Calculated properties

Compound, Space group, System, Theory, Remark, Result, experiment
MoSeTe, "P3m1, #156", "2D sheet, 1 ML", PW91, doubtful, IP 5.4 eV, -
FePt2Ag intermetallic, "C2/m, #12", -, PBE, -, net spin moment 1.0 μB/atom, -
WCoSi, Pnma, "(100) surface, 6.0 Å film", PBEsol, -, E_surf 3.4 J/m2, -
ordered In0.25Ga0.75Se, "P3m1, #156", -, PBE+D3(BJ), -, cell parameter a 3.833 Å; unit-cell parameter c 16.29 Å, -
W (311) surface, -, 4.8 Å thick film, PET-OMAD-S (machine-learned potential), -, E_surf 3.8 J/m2, W (Im-3m): mean surface energy = 2.9 J/m² (crystal-vapour)
δ-HfN (001) surface, -, 9.0 Å thick film, r2SCAN, -, density of states within about 0.2 eV of the Fermi energy 0.438 states/eV per atom, -
Mn3Sn intermetallic, "P63/mmc, #194", "(0001)-oriented surface, 8.5 Å thick film", r2SCAN, doubtful, WF 4.3 eV, -
Y2Ni2Ge, Immm, "(100) surface, 6.1 Å film", r2SCAN, -, E_surf 1.5 J/m2, -